At the optB86b-vdW on r2SCAN geometries level, In impurity in hexagonal NbSi$_2$ [P6$_2$22, #180] (rich limits set by the pure elements or spontaneous vacancies, ignoring other compounds) (remark: not checked against measurements) shows an equilibrium interstitial diffusion activation energy Q in the Nb-rich limit, measured from its lowest-energy site of 5.59 eV and an equilibrium interstitial diffusion activation energy Q in the Si-rich limit, measured from its lowest-energy site of 4.79 eV. According to PBEsol on HSE06 geometries, interstitial H (charge -1; 2.8 Å into the amorphous Al2O3 from the interface at the Si face (0001) of 4H-SiC; nearest its centre are H at 0.0 Å, Al at 1.8 Å and Al at 1.8 Å) in a stack of Al2O3 on 4H-SiC(0001) (remark: atoms' shifts narrowly missed their lab check; one small model of the interface; includes a wider rearrangement of the stack; atoms move off their sites) has an initial-state ΔBE(Al 2p) due to the defect (single atom, lower ΔBE of 2 site types 1.8 Å from defect center) of -0.95 eV, a defect-induced Al 2p BE shift without final-state effects (one atom 1.8 Å from the defect center, higher signed value of the 2 site types there) of -0.63 eV, a defect-induced initial-state O 1s CLS of a single atom at 2.2 Å from the centre of the defect of -0.72 eV, a defect-induced initial-state O 1s CLS of a single atom at 2.3 Å from the centre of the defect of -1.18 eV, a defect-induced initial-state O 1s CLS of a single atom at 2.4 Å from the centre of the defect of -0.82 eV and an initial-state ΔBE(O 1s) due to the defect (single atom, lower ΔBE of 2 site types 2.6 Å from defect center) of -1.43 eV. According to binary-encounter-Bethe (BEB) theory on G0W0 levels//ωB97X-D3(BJ), gaseous MoOCl(NH2) (name: amidochlorooxomolybdenum) (remark: not checked against measurements; a ground state's spin is unsure) has a maximum of the total ionization cross section σ$_{ion}$(E) for electron collisions of 12.9 Å² and an incident electron energy at maximum ionization cross section of 76 eV. According to harmonic transition-state theory on r2SCAN+rVV10//rev-vdW-DF2, Si$_2$H$_6$(a) → SiH$_3$SiH$_2$(a) + H(a) on the Ru(0001) surface with a preadsorbed fluorine density of 11.8 atoms/nm² (1.02 nm² cell) (remark: the same calculation in rev-vdW-DF2 missed its lab check on clean surfaces' barriers; it may split as it lands; the barrier may be too high, as the path starts above the reactants' lowest state; an earlier saddle may be higher) has a 200 °C forward rate constant, log10(k/s⁻¹) of 10.7, a 300 °C forward rate constant, log10(k/s⁻¹) of 11.3 and a 400 °C forward rate constant, log10(k/s⁻¹) of 11.7. According to PBEsol on HSE06 geometries, a magnesium-on-hafnium substitution adjacent to interstitial lithium in baddeleyite-type HfO$_2$ (charge 0, spin 1/2, about C1 symmetry, nucleus: O with 1 Li at 1.97 Å and 3 Hf at 2.08 to 2.25 Å, 2.63 Å from the atom with the most spin) (remark: this charge is never the stable one; the sign means little, as η is near 1) has a ¹⁷O quadrupole coupling constant of 1.66 MHz. According to ωB97X-D3(BJ), gaseous WO(CH3S)Cl3 has a μ$_{tot}$ of 3.68 D. According to r²SCAN, a Zn atom (bonded to 4 O; 3.23 Å from the defect) at an O vacancy (charge 0; the missing O was bonded to 1 In, 1 Ga and 1 Zn; nearest metals Zn at 2.1 Å, In at 2.3 Å, Ga at 2.5 Å, Ga at 2.6 Å and Zn at 3.2 Å) in amorphous phase of In-Ga-Zn-O with 3:2:1 cation stoichiometry (remark: such values missed their lab check; a learned potential made the glass) has a ⁶⁷Zn NQCC (C_Q) of 16.6 MHz and a quadrupolar asymmetry parameter η$_Q$ of 0.84. At the r2SCAN+rVV10//rev-vdW-DF2 level, MoH2Cp2 adsorbed on Mo(321) precovered with 10.8 NH per nm² (1.67 nm² cell) (remark: the same calculation in rev-vdW-DF2 missed its lab check on clean surfaces; a pose with a barely broken bond is lower; an adsorbed state may be short-lived) shows an adsorbate binding energy (negative = attractive) of -0.60 eV. At the rev-vdW-DF2 level, an ordered monolayer of the thiol C6H6S (R-SH → RS* + ½ H2, R = phenyl) on unmodified aluminum (111) (4.84 molecules per nm², 2 per cell) (remark: not checked against measurements) shows a work function of the bare surface of 4.24 eV. At the rev-vdW-DF2 on r2SCAN+rVV10 geometries level, the reaction Ge-O + NH3 → Ge-NH2 + H-O of one molecule with one Ge-O bond in amorphous GeO$_2$ network (lowest found in a search over such bonds) (remark: the same calculation in r2SCAN+rVV10 missed its lab check on reaction energies; a learned potential made the glass) shows an energy of reaction from the separated gas molecule and glass, negative when energetically favored of -0.78 eV. At the GGA-PBEsol level, the band of the rock of GeH3 bonded to Ge (mixed with the rock of GeH3 bonded to Si; 2 modes per cell) at the reacting site after the step Ge2H6(g) → GeH3* + GeH3* (at the two atoms of one dimer (bare Si and bare Ge)) on (2×1) Si(001) with H termination everywhere else (2.4 nm² cell) (remark: not checked against measurements; the product may have lower forms) shows an out-of-plane IR intensity per cell of 0.1 km/mol. At the r2SCAN on PBEsol geometries level, randomly placed Si atoms on Co sites in Co2Si [Pnma] (3.1 per 100 lattice sites, or 5% of the Co sites, begun with parallel moments) (remark: any ferromagnetism of this host is weak, and may not be real; this functional tends to overestimate metals' moments) shows a g(E$_F$), electronic density of states per atom at the Fermi level of 0.48 states/(eV atom).